| Formula | Space group | System | Functional | Electronic DOS in a window of about ±0.4 eV centered on the Fermi energy [states/eV per atom] |
|---|---|---|---|---|
| NiPt$_3$Si$_4$ | P2$_1$/m | - | DFT-LDA | 0.272 |
| ordered Sn$_{0.25}$Ge$_{0.75}$ | P3m1 | neutral $\mathrm{V_{Ge}}$ center (next to 4 Ge), 36-atom cell | GGA-PBE | 0.184 |